V8CrW3 [C2/m]
functional: OFR2
electronic DOS in a window of about ±0.4 eV centered on the Fermi energy: 1.176 states/eV per atom

Ba6Bi3N2 [I4/mmm], +2% uniaxial strain along [110]
functional: PBEsol
electronic DOS in a window of about ±0.4 eV centered on the Fermi energy: 1.133 states/eV per atom
total energy per atom referenced to zero strain: 2.096 meV atom⁻¹
uniaxial stress (tension positive): 0.809 GPa

AlB5N5As [P-6m2], on the lattice of AlB5N5P
functional: r2SCAN
electronic DOS in a window of about ±0.4 eV centered on the Fermi energy: 0.054 states/eV per atom

ZnWSe4 [Pnc2]
functional: r2SCAN
electronic DOS in a window of about ±0.4 eV centered on the Fermi energy: 0.365 states/eV per atom

Ta5VPt2 [P-4m2], no spin
functional: r2SCAN
electronic DOS in a window of about ±0.4 eV centered on the Fermi energy: 0.986 states/eV per atom

Ni11Si5 [Pm-3m]
functional: PBEsol
electronic DOS in a window of about ±0.4 eV centered on the Fermi energy: 0.589 states/eV per atom
C11: 223.8 GPa
C12: 228.6 GPa
C44: 126.6 GPa

FeCo2Al3 [I4/mmm]
functional: r2SCAN
remark: doubtful: the average over energy may be far from the value at the Fermi level itself, and can even change the other way
electronic DOS in a window of about ±0.4 eV centered on the Fermi energy: 0.537 states/eV per atom

RuBiO3 [Pm-3m], on the lattice of CrBiO3
functional: PBEsol
electronic DOS in a window of about ±0.4 eV centered on the Fermi energy: 0.749 states/eV per atom

Cd4La3LuPd8 [R-3m]
functional: r2SCAN
electronic DOS in a window of about ±0.4 eV centered on the Fermi energy: 0.453 states/eV per atom

NbW3S3Se5 [P3m1]
functional: TASK
electronic DOS in a window of about ±0.4 eV centered on the Fermi energy: 0.201 states/eV per atom

BaMgAgGa2 [F222]
functional: PBEsol
electronic DOS in a window of about ±0.4 eV centered on the Fermi energy: 0.565 states/eV per atom

Zr3NiLiCuAl3 [P-62c], at 3 GPa
functional: vdW-DF2
electronic DOS in a window of about ±0.4 eV centered on the Fermi energy: 0.661 states/eV per atom

SrFeAlSe4 [P4/nbm], at 1 GPa
functional: WC
electronic DOS in a window of about ±0.4 eV centered on the Fermi energy: 0.428 states/eV per atom
spin polarization around the Fermi energy: -9.47 %
highest spin magnetic moment among all atomic sites: 3.278 Bohr magnetons

FeNi8Au2 [C2/m], on the lattice of FeNi8Cu2
functional: r2SCAN
electronic DOS in a window of about ±0.4 eV centered on the Fermi energy: 0.804 states/eV per atom
spin polarization around the Fermi energy: -65.08 %
highest spin magnetic moment among all atomic sites: 3.003 Bohr magnetons

TaMnSe5 [P21/m], +0.75% uniaxial strain along [010]
functional: r2SCAN+rVV10
remark: not the ground state
electronic DOS in a window of about ±0.4 eV centered on the Fermi energy: 0.278 states/eV per atom
spin polarization around the Fermi energy: 66.55 %
highest spin magnetic moment among all atomic sites: 3.804 Bohr magnetons

ScCu2O4 [I41/a]
functional: HISS
electronic DOS in a window of about ±0.4 eV centered on the Fermi energy: 0.126 states/eV per atom
spin polarization around the Fermi energy: 100 %
highest spin magnetic moment among all atomic sites: 0.517 Bohr magnetons

Ti2Ru4Ni2Al3Si [I4mm], -2% biaxial strain in the (001) plane
functional: r2SCAN
electronic DOS in a window of about ±0.4 eV centered on the Fermi energy: 0.357 states/eV per atom
total energy per atom referenced to zero strain: 15.32 meV atom⁻¹
average in-plane normal stress (+ tensile, − compressive): -9.312 GPa

BaSr3Cd4Bi4S2 [Amm2], at 6 GPa
functional: r2SCAN
remark: doubtful
electronic DOS in a window of about ±0.4 eV centered on the Fermi energy: 0.247 states/eV per atom

La3YSc2O6 [C2/m]
functional: PBEsol
electronic DOS in a window of about ±0.4 eV centered on the Fermi energy: 0.335 states/eV per atom

LaPbHfAs3 [P21/m]
functional: PBEsol
electronic DOS in a window of about ±0.4 eV centered on the Fermi energy: 0.379 states/eV per atom

Mn5B2Si [I4/mcm]
functional: r2SCAN
electronic DOS in a window of about ±0.4 eV centered on the Fermi energy: 0.528 states/eV per atom
spin polarization around the Fermi energy: 45.43 %
highest spin magnetic moment among all atomic sites: 2.265 Bohr magnetons

Mo3AlC2 [P63/mmc]
functional: TPSS
electronic DOS in a window of about ±0.4 eV centered on the Fermi energy: 0.724 states/eV per atom

Al3B4N6As [R3m], +1.6% biaxial strain in the (0001) plane
functional: PBEsol
electronic DOS in a window of about ±0.4 eV centered on the Fermi energy: 0.058 states/eV per atom
total energy per atom referenced to zero strain: 6.553 meV atom⁻¹
average in-plane normal stress (+ tensile, − compressive): 6.921 GPa

CrRhPd6 [P4/mmm], -3% biaxial strain in the (110) plane, other dimensions held
functional: r2SCAN+rVV10
remark: doubtful
electronic DOS in a window of about ±0.4 eV centered on the Fermi energy: 1.264 states/eV per atom
highest spin magnetic moment among all atomic sites: 3.260 Bohr magnetons

HfTiZr2Pt2Si6 [Cm], on the lattice of HfTiZr2Ni2Si6
functional: r2SCAN
electronic DOS in a window of about ±0.4 eV centered on the Fermi energy: 0.545 states/eV per atom

Mg2Y2Rh4SnSi3 [P1]
functional: rev-vdW-DF2
electronic DOS in a window of about ±0.4 eV centered on the Fermi energy: 0.467 states/eV per atom

Hf3ZrSe3Te5 [P3m1]
functional: rev-vdW-DF2
electronic DOS in a window of about ±0.4 eV centered on the Fermi energy: 0.274 states/eV per atom

AgSn2Sb [R-3m]
functional: r2SCAN
electronic DOS in a window of about ±0.4 eV centered on the Fermi energy: 0.418 states/eV per atom

NdBiSbO4I [I4/mmm]
functional: PBEsol+SOC
electronic DOS in a window of about ±0.4 eV centered on the Fermi energy: 0.613 states/eV per atom
highest spin magnetic moment among all atomic sites: 2.761 Bohr magnetons
largest absolute orbital contribution to an atom's magnetic moment: 1.841 Bohr magnetons

SrPtSbAs [P21/m]
functional: r2SCAN
electronic DOS in a window of about ±0.4 eV centered on the Fermi energy: 0.321 states/eV per atom

MgLu2B6 [P6/mmm], P6/mmm order with 67% unlike pairs
functional: HSE06
electronic DOS in a window of about ±0.4 eV centered on the Fermi energy: 0.172 states/eV per atom

Fe2V2O7 [C2/c]
functional: PBEsol
electronic DOS in a window of about ±0.4 eV centered on the Fermi energy: 0.460 states/eV per atom
spin polarization around the Fermi energy: -97.70 %
highest spin magnetic moment among all atomic sites: 3.323 Bohr magnetons